## Ba2 Bi1 Na3 Sb2 Sr1 (Amm2)
r2SCAN+rVV10 results
electron effective mass: 0.37 m_e

## NaPbClF2 (Cmcm)
r²SCAN results
electron effective mass: 0.86 m_e

## Bi1 O6 Sc1 Zn2 (R3)
r²SCAN results
electron effective mass: 0.39 m_e

## La1 Li1 N4 Th2 (Cmcm)
r²SCAN results
electron effective mass: 0.80 m_e

## Cr1 O12 Y6 (R-3)
r²SCAN results
electron effective mass: 7.80 m_e

## Br3 Cl1 Cs6 H2 (C2/m)
r2SCAN+rVV10 results
electron effective mass: 0.80 m_e

## K2Ni(SO4)2·6H2O (P21/c)
r2SCAN+U results
electron effective mass: 47.00 m_e

## monocalcium aluminate (P2_1)
r²SCAN results
electron effective mass: 0.46 m_e